Simulation summary

compound	space group	system	functional	remark	result
HfZr₂Ti₂N₅	I4/mmm, no. 139	(110) surface, 6.7 Å slab	PBE	-	density of states within about 0.2 eV of the Fermi level 0.397 states/eV per atom
Ag	-	slab model of the (001) surface, about 8 Å thick, with cobalt in place of the outermost silver	LDA	-	density of states within about 0.2 eV of the Fermi level 1.790 states/eV per atom; spin polarisation near the Fermi level -83.69 %; largest spin moment on one atom 1.857 μB
Ag2CuIn	P3m1	-	r2SCAN	-	density of states within about 0.2 eV of the Fermi level 0.255 states/eV per atom; mean Fermi velocity 11.21 10⁵ m/s
Zr₂N	P4₂/mnm, no. 136	(001) surface, 4.9 Å slab	r2SCAN	-	density of states within about 0.2 eV of the Fermi level 0.905 states/eV per atom
L12 TiZn3	Pm-3m	(111) surface, 8.9 Å film	WC	-	density of states within about 0.2 eV of the Fermi level 0.847 states/eV per atom
TiSnSSe3	Cm	-	LDA	-	density of states within about 0.2 eV of the Fermi level 0.327 states/eV per atom; shear modulus (Hill average) 19.09 GPa; Young's modulus (Hill average) 49.55 GPa; Poisson's ratio (Hill average) 0.298
PtSi₄	P4/nbm, no. 125	-	PBEsol	doubtful	density of states within about 0.2 eV of the Fermi level 0.294 states/eV per atom
PtNiGeSi	P2₁/m, no. 11	-	r2SCAN	-	density of states within about 0.2 eV of the Fermi level 0.352 states/eV per atom
YFe2Si2	I4/mmm	(100) surface, 3.9 Å film	revPBE	doubtful	density of states within about 0.2 eV of the Fermi level 1.402 states/eV per atom
CuO	P42/mmc	(101) surface, 12.8 Å film	PBE	-	density of states within about 0.2 eV of the Fermi level 0.613 states/eV per atom
NiRu	P4/mmm, no. 123	(110) surface, 10.9 Å slab	r2SCAN	-	density of states within about 0.2 eV of the Fermi level 1.395 states/eV per atom
CaIn2	P63/mmc	(11-20) surface, 9.7 Å film	PBEsol	doubtful	density of states within about 0.2 eV of the Fermi level 0.600 states/eV per atom
Pb₂CGe	R3m, no. 160	(11-20) surface, 8.1 Å slab	PBE	doubtful: the cells may differ in a second way, such as a distortion that only some of them made, so their differences needn't come from the stated change	density of states within about 0.2 eV of the Fermi level 0.331 states/eV per atom
LiBC₅	Amm2, no. 38	-	SCAN	-	density of states within about 0.2 eV of the Fermi level 0.021 states/eV per atom
C49 TiSi₂	Cmcm, no. 63	(001) surface, 8.9 Å slab	PBE	doubtful	density of states within about 0.2 eV of the Fermi level 0.353 states/eV per atom
NbSeTe	P63mc	sheet, 2 layers	PBE+rVV10L	-	density of states within about 0.2 eV of the Fermi level 1.028 states/eV per atom
ordered RuGe₀.₅Si₀.₅	Pmn2₁, no. 31	(010) surface, 11.7 Å slab	PBEsol	-	density of states within about 0.2 eV of the Fermi level 0.638 states/eV per atom
B27 TiSi	-	(100) surface, 9.8 Å slab	r2SCAN	-	density of states within about 0.2 eV of the Fermi level 0.507 states/eV per atom
Ru	-	(11-20) surface, 9.5 Å slab	PW91	-	density of states within about 0.2 eV of the Fermi level 1.444 states/eV per atom
PtPdGe₂	Pmn2₁, no. 31	(100) surface, 9.1 Å slab	PBE	-	density of states within about 0.2 eV of the Fermi level 0.517 states/eV per atom
Ag3Al4	C2/m	(100) surface, 11.4 Å film	PBEsol	-	density of states within about 0.2 eV of the Fermi level 0.391 states/eV per atom
BeCo2Si	Fm-3m	(110) surface, 7.5 Å film	AM05	-	density of states within about 0.2 eV of the Fermi level 0.623 states/eV per atom
Pt₃Au₂Cu	-	slab model of the (100) surface, ≈9-Å-thick layer, indices in the ordered crystal's lattice basis	r2SCAN	doubtful	density of states within about 0.2 eV of the Fermi level 0.609 states/eV per atom
TiMoSi₂	Imm2, no. 44	(100) surface, 4.6 Å slab	LDA	-	density of states within about 0.2 eV of the Fermi level 0.639 states/eV per atom
AuS	P6₃mc, no. 186	-	LDA	-	density of states within about 0.2 eV of the Fermi level 0.689 states/eV per atom; mean Fermi velocity 4.714 10⁵ m/s
ordered W₀.₆Mo₀.₄	Fmmm, no. 69	(010) surface, 6.7 Å slab	optB88-vdW	-	density of states within about 0.2 eV of the Fermi level 0.868 states/eV per atom
HfNbO4	P21/c	(001) surface, 5.3 Å film	LDA	-	density of states within about 0.2 eV of the Fermi level 0.432 states/eV per atom
FeNiB₂	-	slab model of the (010) surface, ~9 Å thick, indexed on the ordered crystal's axes, outermost Fe replaced by Co	LDA	-	density of states within about 0.2 eV of the Fermi level 0.496 states/eV per atom
CaGa₂	P6₃/mmc, no. 194	(11-20) surface, 4.5 Å slab	r2SCAN	doubtful	density of states within about 0.2 eV of the Fermi level 0.442 states/eV per atom
InAl₂	P-3m1, no. 164	-	PBEsol	-	density of states within about 0.2 eV of the Fermi level 0.425 states/eV per atom
WMoIn₂As₂	C2/m, no. 12	-	optB86b-vdW	-	density of states within about 0.2 eV of the Fermi level 0.703 states/eV per atom
NbMo2	Fmmm	(100) surface, 8.0 Å film	WC	-	density of states within about 0.2 eV of the Fermi level 1.061 states/eV per atom